Computed values

Compound & Space group & Case & Functional & Remark & Net magnetic moment [μB per atom] \\
\hline
ErH3O3 & P63/m & - & HISS & not the ground state & 0.43 \\
protactinium tetrachloride & - & thin (001)-oriented layer, ca. 8 Å thick & DFT-PBEsol & - & 0.20 \\
rhombohedral CoFe$_{2}$Ni & #160 & (11$\bar{2}$0) surface, 4.9 Å thin film & r2SCAN+rVV10 & - & 2.17 \\
Co2PtNiCu4 & P3m1 & - & DFT-PBEsol & - & 0.43 \\
orthorhombic FeNb$_{5}$ & #65 & - & DFT-r2SCAN & - & 0.11 \\
hexagonal Al$_{3}$ReU$_{2}$ & #194 & - & rVV10 & - & 0.76 \\
tetragonal Co$_{2}$FeRh & #119 & (1 0 0) surface, 7.2 Å thin film & r2SCAN+rVV10 & - & 2.01 \\
hexagonal Ga$_{2}$Gd & #191 & (11$\bar{2}$0) surface, 6.3 Å thin film & HSE12s & - & 2.54 \\